## 2H-WSe2 [P63/mmc], Ge on Se's site
HSE06 results
emission FWHM at room temperature for electron capture in charge state 0: 0.32 eV

## sarcopside-type Ni3(PO4)2, v_Ni× defect, lattice site 2a (0 0 0), μ_Ni at the Ni-rich limit
r2SCAN+U results
defect formation energy: 5.2 eV

## SrIr0.5Rh1.5 [#227], random alloy
r2SCAN results
average magnitude of the local Ir spin moment (atomic spheres): 0.27 Bohr magnetons
average magnitude of the local Rh spin moment (atomic spheres): 0.31 Bohr magnetons

## La0.5Bi1.5O2Te [#139], random alloy
r2SCAN results
formation energy: -1.5 eV/atom

## IrS2 [#62], v_S defect, 4c position, (x, y, z) = (0.49, 0.25, 0.72), growth chemical potentials minimizing the defect's E_form
r2SCAN with HSE06 band edges results
remark: further charges may be stable
midgap formation energy: 1.76 eV

## Ag2GaAlTe4 [#82], v_Al defect, in the growth regime where the defect forms most readily
r2SCAN+rVV10 with HSE06 band edges results
remark: further charges may be stable
midgap formation energy: 0.97 eV

## Ba2AuGa [#160]
r2SCAN+rVV10 results
vertical distance between the top and bottom atoms of a layer: 4.02 Å
relaxation strain of the exfoliated layer: 1.4 %
interlayer distance in the bulk crystal: 8.62 Å
closest interlayer contact distance: 5.14 Å

## BaGe4O9 [#150], H_i defect, in the growth regime where the defect forms most readily
r2SCAN with HSE06 band edges results
remark: The perfect crystal gains by a distortion that a defect or a carrier set off in another calculation, so it is probably unstable at 0 K, and these numbers are for the undistorted form
ΔEf(q = +1) with the Fermi energy at the VBM: -2.37 eV
ΔEf(q = -1) with the Fermi energy at the VBM: 6.00 eV

## C11H10O3 [P21], F on O's site, site 2a at 0.13 0.5 0.02
HSE06 results
(0/+1) charge transition level above the VBM: 0.54 eV
(0/+1) charge transition level below the CBM: 2.10 eV

## Sr2PdO3 [#71], (110) surface, terminated by a half-occupied layer of O over Sr2PdO2, from the bulk band edges
r2SCAN results
conduction band minimum below the vacuum level: 3.5 eV

## hexagonal BN, Al_i diffusion, +3 charge state
CCSD(T) embedded in RPA+ results
remark: this method missed its lab check
(0 0 1) in-plane migration barrier: 0.52 eV

## TiNb5Ir2 [#115], (001) surface, terminated by a half-occupied layer of Ti over Nb2Ir
r2SCAN results
direction-averaged surface stress (tensile positive): 2.8 N/m

## CdTe [F-43m], Hf migration by the interstitial mechanism, zinc-blende, charge +4
r2SCAN results
energy barrier for three-dimensional migration: 1.72 eV

## SrCaPd2Sn4 [#38], (100) surface, terminated by a half-occupied layer of Sn over CaPd and, on the other side, terminated by a half-occupied layer of Sn over Sn and SrPd
r2SCAN results
mean specific surface energy: 0.78 J/m^2
mean surface stress (fxx + fyy)/2 (tension positive): 1.0 N/m

## ZnInAlO4 [#63], v_Al defect
r2SCAN with HSE06 band edges results
number of unpaired electrons per defect of charge +2: 1
number of unpaired electrons per defect of charge +1: 2
number of unpaired electrons per defect of charge -1: 0.00
number of unpaired electrons per defect of charge -2: 1
number of unpaired electrons per defect of charge -3: 0.00

## YCoSn [Pnma], (001) surface, ending in Y over Sn
r2SCAN results
outward shift δz of outer Y atoms with respect to mid-slab: -0.30 Å